Simulation summary

r2SCAN predicts that Mg4TeSeS10 (P-1) has a density of states within about 0.4 eV of the Fermi level of 0.228 states/eV per atom. r2SCAN gives Ba3SrAu2O (No. 12) a density of states within about 0.4 eV of the Fermi level of 0.711 states/eV per atom. r2SCAN predicts that Mg4Bi3SbO14 (No. 12) has a density of states within about 0.4 eV of the Fermi level of 0.193 states/eV per atom. HSE12 predicts that Nb4WCr3N4 (No. 38) (+1% uniaxial deformation along [100]) has a density of states within about 0.4 eV of the Fermi level of 0.258 states/eV per atom. r2SCAN predicts that Ti2CoNiGe2 (No. 26) has a density of states within about 0.4 eV of the Fermi level of 0.678 states/eV per atom, a shear modulus (Hill average) of 89.24 GPa, a Young's modulus (Hill average) of 228.8 GPa, a Poisson's ratio (Hill average) of 0.282, a longitudinal speed of sound in a polycrystal of 6.353 km/s and a transverse speed of sound in a polycrystal of 3.501 km/s. PBEsol predicts that Ca4Ir2RuPtN4 (No. 69) has a density of states within about 0.4 eV of the Fermi level of 0.354 states/eV per atom. MS1 gives In5Al2N3As4 (No. 160) a density of states within about 0.4 eV of the Fermi level of 0.073 states/eV per atom. PBEsol predicts that TiCo6Ge6 (No. 191) (-3% uniaxial deformation along [11-20], cell otherwise fixed) (remark: doubtful: the average over energy may be far from the value at the Fermi level itself, and can even change the other way) has a density of states within about 0.4 eV of the Fermi level of 0.778 states/eV per atom. LDA gives TaPt4Se8Te2 (No. 156) a density of states within about 0.4 eV of the Fermi level of 0.390 states/eV per atom. r2SCAN-L predicts that Ga3Al3N5P (No. 25) (-0.5% uniaxial deformation along [010]) (remark: doubtful: the average over energy may be far from the value at the Fermi level itself, and can even change the other way) has a density of states within about 0.4 eV of the Fermi level of 0.034 states/eV per atom. rev-vdW-DF2 predicts that Ga2AlN2P (No. 186) (-1.5% uniaxial deformation along [1-100]) has a density of states within about 0.4 eV of the Fermi level of 0.069 states/eV per atom, an energy relative to the unstrained cell of 1.479 meV/atom and a uniaxial stress, positive in tension of -2.339 GPa. r2SCAN predicts that YZnPb (P63/mmc) has a density of states within about 0.4 eV of the Fermi level of 0.169 states/eV per atom.